DFT-r2SCAN predicts that Fe on Ga's site at the Ga core of the 90° Shockley partial in GaAs (F-43m) (Burgers vector 1/6⟨112⟩, line along ⟨110⟩, glide plane (111), core structure: glide set, with the double-period reconstruction, one defect per 16.0 Å of line) (remark: not checked against measurements) has a charge transition level ε(0/-1) in the bulk, relative to the VBM of 0.48 eV. DFT-r2SCAN gives interstitial La at the Frank partial of interstitial type in cubic Si (silicon) (Fd-3m) (Burgers vector 1/3⟨111⟩, line along ⟨110⟩, fault plane (111), core structure: 5/7 ring, with every atom fourfold, one defect per 15.4 Å of line) (remark: not checked against measurements) a charge transition level ε(+1/0) in the bulk, relative to the VBM of 0.43 eV and a charge transition level ε(0/-1) in the bulk, relative to the VBM of 0.70 eV. DFT-r2SCAN gives interstitial C at the Si core of the basal 30° Shockley partial in hexagonal SiC (silicon carbide) (P6_3mc) (4H polytype, Burgers vector 1/3⟨1-100⟩, line along ⟨11-20⟩, glide plane (0001), core structure: glide set, with its core atoms paired along the line, one defect per 12.3 Å of line) (remark: not checked against measurements) a charge transition level ε(-1/-2) in the bulk, relative to the VBM of 2.32 eV.